First-principles data

* MgNi₄O₈ (space group R3̄m, No. 166), N substitutional on O (3-fold site), doped with 12.5% nitrogen: vdW-DF-cx net spin magnetic moment per cell 1 μ_B, largest local spin magnetic moment μ_spin 0.796 μ_B
* Ag6SiSO8 (space group I41/amd), Se substituting for Ag (5-fold site), 1 in 12: N12 net spin magnetic moment per cell 1 μ_B, largest local spin magnetic moment μ_spin 0.232 μ_B
* Na₂BSO₄F₃ (space group P1̄, No. 2), Pb substitutional on Na (next to 3 F and 3 O), 1 out of 8: optPBE-vdW net spin magnetic moment per cell 1 μ_B, largest local spin magnetic moment μ_spin 0.335 μ_B
* AlPS₃Se (space group P1, No. 1), As substitutional on S (site 2 of 3), 1 out of 18: MGGAC net spin magnetic moment per cell 1.012 μ_B, largest local spin magnetic moment μ_spin 0.390 μ_B
* NiN₂S₂ (space group C2/m, No. 12), neutral N vacancy defect, 35-atom simulation cell: rVV10 (remark: doubtful: the moment doesn't fit the electron count, so bands are partly filled on this k-mesh) net spin magnetic moment per cell 0.555 μ_B, largest local spin magnetic moment μ_spin 0.069 μ_B
* r-BN (space group R3m, No. 160), Si substitutional on N, 1 out of 32: r2SCAN net spin magnetic moment per cell 1 μ_B, largest local spin magnetic moment μ_spin 0.140 μ_B
* CdGeO3 perovskite (space group Pnma), Ga substituting for Ge, 1 in 8: r²SCAN+rVV10 (remark: doubtful: the moment doesn't fit the electron count, so bands are partly filled on this k-mesh) net spin magnetic moment per cell 0.585 μ_B, largest local spin magnetic moment μ_spin 0.032 μ_B
* SrMg₂H₆ (space group P3̄1m, No. 162), Au substitutional on Mg, 1 out of 6: PBEsol net spin magnetic moment per cell 0.992 μ_B, largest local spin magnetic moment μ_spin 0.211 μ_B
* KZnP (space group P6₃/mmc, No. 194), Sn substitutional on P, 1 out of 8: PBEsol (remark: doubtful: the moment doesn't fit the electron count, so bands are partly filled on this k-mesh) net spin magnetic moment per cell 0.556 μ_B, largest local spin magnetic moment μ_spin 0.091 μ_B
* Mg₆CoNiO₈ (space group P4/mmm, No. 123), neutral Mg vacancy defect (site 3 of 3), 32-atom simulation cell: r2SCAN (remark: doubtful: the moment doesn't fit the electron count, so bands are partly filled on this k-mesh) net spin magnetic moment per cell 11.42 μ_B, largest local spin magnetic moment μ_spin 2.998 μ_B
* BaEu₂NiO₅ (space group Immm, No. 71), Rb substitutional on Ba, 1 out of 4: HSE06 net spin magnetic moment per cell 55 μ_B, largest local spin magnetic moment μ_spin 5.973 μ_B
* O₂I (space group P2₁/c, No. 14), neutral I vacancy defect (4-fold site), 24-atom simulation cell: PBEsol+D3(BJ) net spin magnetic moment per cell 1 μ_B, largest local spin magnetic moment μ_spin 0.239 μ_B
* MgGaAlSe3Te (space group P1), neutral Ga-on-Te antisite, 35-atom cell: MVS net spin magnetic moment per cell 0.995 μ_B, largest local spin magnetic moment μ_spin 0.211 μ_B
* InGa₃Al₂N₆ (space group Pmm2, No. 25), C substitutional on N (site 2 of 4), 1 out of 12: LDA (remark: doubtful) net spin magnetic moment per cell 0.009 μ_B, largest local spin magnetic moment μ_spin 0.003 μ_B
* CaTiF₆ (space group R3̄, No. 148), Ta substitutional on Ti, 1 out of 4: r2SCAN (remark: doubtful) net spin magnetic moment per cell 1 μ_B
* UMnO₄ (space group Imma, No. 74), neutral Mn vacancy defect, 24-atom simulation cell: PBE0 net spin magnetic moment per cell 13 μ_B, largest local spin magnetic moment μ_spin 4.073 μ_B
* NbOBrI₂ (space group C2, No. 5), Sn substitutional on Nb, doped with 16.7% tin: HSE06+D3(BJ) (remark: doubtful) net spin magnetic moment per cell 0.000 μ_B, largest local spin magnetic moment μ_spin 0.084 μ_B
* SrHfO3 (space group Pnma), In substituting for Hf, 1 in 8: r2SCAN net spin magnetic moment per cell 1 μ_B, largest local spin magnetic moment μ_spin 0.122 μ_B
* Hf2ZrS4Se2 (space group P3m1), I substituting for Se (next to 3 Hf), 1 in 8: HSE06+D3(BJ) (remark: doubtful) net spin magnetic moment per cell 0.499 μ_B, largest local spin magnetic moment μ_spin 0.046 μ_B
* orthorhombic CaVO₃ (space group Pnma, No. 62), Bi substitutional on Ca, 1 out of 8: r2SCAN (remark: doubtful: the cells may be in different spin or electronic states, so their differences needn't come from the stated change) net spin magnetic moment per cell 9 μ_B
* LaLuO₃ (space group Pnma, No. 62), Hf substitutional on La, 1 out of 8: WC net spin magnetic moment per cell 1 μ_B, largest local spin magnetic moment μ_spin 0.308 μ_B
* sodalite-type Ca₄Al₆O₁₃, In substitutional on Ca, 1 out of 8: PBEsol net spin magnetic moment per cell 0.999 μ_B, largest local spin magnetic moment μ_spin 0.278 μ_B
* ordered Hf₀.₅Ti₀.₅SiO₄ (space group Cm, No. 8), neutral O vacancy defect (site 3 of 8), 36-atom simulation cell: r2SCAN net spin magnetic moment per cell 2 μ_B
* Fr3IrF6 (space group Fm-3m), neutral O interstitial, 30-atom cell: r²SCAN+D3(BJ) net spin magnetic moment per cell 2 μ_B